Computed values

According to PBE, LiNCO (Cm) has a mean electron mass of 0.70 m_e.

At the PBEsol+D3(BJ) level, ordered AlSe$_{0.5}$S$_{0.5}$ (P6$_3$mc) shows a mean electron mass of 0.46 m_e.

At the rVV10 level, a sheet of ScGe2SbS5 (P3m1) (1 layer) shows a mean electron mass of 3.08 m_e.

At the PBE level, Ga$_6$P$_5$As (C2) shows a mean electron mass of 0.09 m_e.

According to PBEsol, GaAlS$_3$ (C2/m) has a mean electron mass of 0.60 m_e.

At the PW91 level, KAgIn$_2$Se$_4$ (I-4) shows a mean electron mass of 0.12 m_e.

According to WC, a freestanding sheet of WSSe (R3m) (1-layer slab) has a mean electron mass of 0.37 m_e.

At the PBE+D3(BJ) level, Ga$_3$Al$_3$As$_2$P$_4$ (Cm) (remark: doubtful) shows a mean electron mass of 0.36 m_e.

At the rev-vdW-DF2 level, a freestanding sheet of TlF-I (2-layer stack) shows a mean electron mass of 0.43 m_e.

According to PBE, ordered PdSeTe$_{0.5}$S$_{0.5}$ (P2$_1$) (remark: doubtful: it relaxed to a cell whose proportions differ from the given one's by over 8%) has a mean electron mass of 0.98 m_e.

At the r2SCAN+D3(BJ)-ATM level, a freestanding sheet of ZnSn$_3$O$_4$ (I4mm) (3-layer stack) shows a mean electron mass of 1.00 m_e.

According to LDA, a freestanding sheet of CdCl$_2$ (R-3m) (3-layer stack) has a mean electron mass of 0.36 m_e.